DFT results

Mn6IrPtN2 (P4/mmm)
functional: PET-OMat-S (machine-learned potential)
lowest optical phonon at the zone centre (negative if imaginary): 72.27 cm⁻¹

antifluorite Na2S (Fm-3m), +1.6% biaxial strain in the (001) plane
functional: RPBE
lowest optical phonon at the zone centre (negative if imaginary): 179.0 cm⁻¹

InBSF4 (F-43m)
functional: PET-MAD-S 1.6 (machine-learned potential)
lowest optical phonon at the zone centre (negative if imaginary): -74.70 cm⁻¹

L12 VPt3
functional: PBEsol
lowest optical phonon at the zone centre (negative if imaginary): 114.3 cm⁻¹

lithium zinc phosphide (LiZnP) (No. 216), biaxial ε_∥ = +1%, (001) plane
functional: PBE
lowest optical phonon at the zone centre (negative if imaginary): 218.6 cm⁻¹
mean electronic relative permittivity: 10.09
long-wavelength refractive index (mean over directions): 3.177

L12 ScAl3, biaxial ε_∥ = +1.5%, (001) plane
functional: r²SCAN
lowest optical phonon at the zone centre (negative if imaginary): 227.8 cm⁻¹

Al3Ga2P4As (R3m)
functional: PET-MAD-S 1.6 (machine-learned potential)
lowest optical phonon at the zone centre (negative if imaginary): 53.44 cm⁻¹

zirconium ruthenium carbide (ZrRu3C) (No. 221)
functional: optB86b-vdW
lowest optical phonon at the zone centre (negative if imaginary): 157.9 cm⁻¹

sinoite (Si2N2O), biaxial ε_∥ = +1%, (001) plane
functional: MACE-MPA-0 (machine-learned potential)
lowest optical phonon at the zone centre (negative if imaginary): 166.7 cm⁻¹

titanium niobium tantalum silicide (Ti2NbTa2Si5) (No. 160)
functional: PET-OMAD-S (machine-learned potential)
lowest optical phonon at the zone centre (negative if imaginary): 76.58 cm⁻¹

barium strontium zirconium oxide (BaSrZr2O6) (No. 38)
functional: MACE-MPA-0 (machine-learned potential)
lowest optical phonon at the zone centre (negative if imaginary): -38.94 cm⁻¹

Hg2SSe (No. 8)
functional: PET-OMAD-S (machine-learned potential)
lowest optical phonon at the zone centre (negative if imaginary): 15.45 cm⁻¹

tantalum sulfide (TaS2), sheet
functional: PBEsol
lowest optical phonon at the zone centre (negative if imaginary): 224.4 cm⁻¹

Ge2PBr, sheet
functional: PET-OMAD-S (machine-learned potential)
lowest optical phonon at the zone centre (negative if imaginary): 41.77 cm⁻¹

dhcp Al (P63/mmc), +3% biaxial strain in the (0001) plane, other dimensions held
functional: MEAM (force field)
lowest optical phonon at the zone centre (negative if imaginary): 90.35 cm⁻¹

indium gallium aluminum phosphide (InGa2Al2P5) (No. 160)
functional: PET-MAD-S 1.6 (machine-learned potential)
lowest optical phonon at the zone centre (negative if imaginary): 49.91 cm⁻¹

GaAl2PAs2 (No. 119)
functional: r²SCAN
lowest optical phonon at the zone centre (negative if imaginary): 93.86 cm⁻¹

TlAlSSe (No. 160), +2.25% (0001) biaxial strain, out-of-plane dimension fixed
functional: optB88-vdW
lowest optical phonon at the zone centre (negative if imaginary): 43.37 cm⁻¹

potassium copper hydride (KCuH3) (No. 140), biaxial ε_∥ = +3%, (001) plane
functional: PBE+D3(BJ)
lowest optical phonon at the zone centre (negative if imaginary): 95.89 cm⁻¹

BiGaO3 (R-3c)
functional: PBE
lowest optical phonon at the zone centre (negative if imaginary): -144.7 cm⁻¹

hcp Ag, -3.6% (0001) biaxial strain, out-of-plane dimension fixed
functional: r²SCAN
lowest optical phonon at the zone centre (negative if imaginary): 69.60 cm⁻¹

CdCoF4 (Cmmm)
functional: PBEsol
lowest optical phonon at the zone centre (negative if imaginary): 35.25 cm⁻¹

AlNbO4 (Cmmm)
functional: LDA
lowest optical phonon at the zone centre (negative if imaginary): 58.44 cm⁻¹
mean electronic relative permittivity: 5.143
long-wavelength refractive index (mean over directions): 2.268

lanthanum chromium oxide (La2CrO6) (No. 121)
functional: PET-OMAD-S (machine-learned potential)
lowest optical phonon at the zone centre (negative if imaginary): -65.49 cm⁻¹